Calculated properties

Calculations on IrSnSe (P21/c) with r2SCAN meta-GGA yield a hole effective mass (harmonic mean over directions) of 0.345 m0.
With MVS, we obtain for In₅GaP₄As₂ (Cm) a hole effective mass (harmonic mean over directions) of 0.232 m0.
With HSE06 hybrid DFT, we obtain for Fr₂Sb₃ (Fmmm) a hole effective mass (harmonic mean over directions) of 0.493 m0.
Calculations on Cs₂Rb₂TeSe (Imma) with r2SCAN meta-GGA (remark: doubtful) yield a hole effective mass (harmonic mean over directions) of 2.634 m0.